Simulation summary

[r²SCAN] Li4OsO5 (C2/c): mean atomic volume = 8.6 Å^3/atom
[r²SCAN] NaAgAs2S4 (P1): mean atomic volume = 22.1 Å^3/atom